r²SCAN run on ZB AsGa, B-on-Ga substitution adjacent to a Mg-on-Ga substitution (B_Ga–Mg_Ga), in the q = -1 charge state finished: Bader partial charge q on one arsenic atom lying 4.3 Å from the defect center = -0.93 e, Bader partial charge q on one gallium atom lying 4.4 Å from the defect center = 0.66 e, ⟨q_Bader⟩ over 2 Ga atoms at 4.5 Å from the defect centre = 0.67 e, ⟨q_Bader⟩ over 3 Ga atoms at 5.2 Å from the defect centre = 0.66 e, ⟨q_Bader⟩ over 2 Ga atoms at 5.3 Å from the defect centre = 0.66 e, Bader partial charge q on one gallium atom lying 5.9 Å from the defect center = 0.65 e